r2SCAN+rVV10 run on CuBF₆ (P2₁/c, no. 14) finished: magnetic moment per atom = 0.00 μB/atom
r2SCAN run on Ba3(AsO4)2 (R-3m) finished: magnetic moment per atom = 0.00 μB/atom
r2SCAN+rVV10 run on VMg₄S₅ (I4/m, no. 87) finished: magnetic moment per atom = 0.00 μB/atom
r2SCAN+rVV10 run on MgTlLiNaSbSe₄ (R3m, no. 160) finished: magnetic moment per atom = 0.00 μB/atom